{"formula": "Ag2CdZn3Al2S8", "sg": "P1", "xc": "mBEEF", "remark": "doubtful: it includes the strain energy of another functional's geometry", "energy of formation [eV per atom]": -0.87}